Calculated properties

| formula | space group | method | remark | result |
|---|---|---|---|---|
| ordered Hf₀.₅Zr₀.₅Nb₂ | F4̄3m, cubic | PBE | - | calculated energy band gap 0.00 eV |
| CuZnO2 | P3m1 | PBEsol | without LO-TO splitting | top zone-centre optical mode 507 cm⁻¹ |